Computed values

Pt2TiTa2Se10 (space group P1), neutral Se interstitial (Se_i), 30-atom cell; r2SCAN+D3(BJ); D(E) averaged from about 0.4 eV below to about 0.4 eV above E_F: 0.304 states/eV per atom
Mn10Ge3Si3 (space group P-62m); HISS; D(E) averaged from about 0.4 eV below to about 0.4 eV above E_F: 0.315 states/eV per atom; spin polarization P close to the Fermi level: -39.19 %; maximum atom-resolved spin moment: 3.866 μ_B
Sn3TaS8 (space group C2/m); r2SCAN+D3(BJ); D(E) averaged from about 0.4 eV below to about 0.4 eV above E_F: 0.171 states/eV per atom
Fe2Mn4GeSi (space group P-4m2), neutral Fe-on-Si antisite defect (Fe_Si), 32-atom cell; optPBE-vdW (remark: doubtful); D(E) averaged from about 0.4 eV below to about 0.4 eV above E_F: 0.798 states/eV per atom; spin polarization P close to the Fermi level: 59.94 %; total spin moment per cell: 20.01 μ_B; maximum atom-resolved spin moment: 2.769 μ_B
Sc3Ti3FeBi2 (space group P-62m); DFT-LDA; D(E) averaged from about 0.4 eV below to about 0.4 eV above E_F: 1.150 states/eV per atom; maximum atom-resolved spin moment: 0.003 μ_B; spin polarization P close to the Fermi level: 3.38 %
Cu3MnTe4 (space group P-43m), neutral Cu-on-Mn antisite defect (Cu_Mn), 32-atom cell; r2SCAN meta-GGA; D(E) averaged from about 0.4 eV below to about 0.4 eV above E_F: 0.595 states/eV per atom; spin polarization P close to the Fermi level: 11.94 %; maximum atom-resolved spin moment: 3.909 μ_B
CuIn2Bi2 (space group C2/c), neutral In-on-Bi antisite, 30-atom cell; r2SCAN meta-GGA; D(E) averaged from about 0.4 eV below to about 0.4 eV above E_F: 0.399 states/eV per atom
TiAl3 (titanium trialuminide) (space group I4/mmm), Fe substituting for Al (Fe_Al) (site 2 of 5), 8.33% Fe; HSE06 hybrid DFT; D(E) averaged from about 0.4 eV below to about 0.4 eV above E_F: 0.329 states/eV per atom; spin polarization P close to the Fermi level: 9.29 %; total spin moment per cell: 2.28 μ_B; maximum atom-resolved spin moment: 3.186 μ_B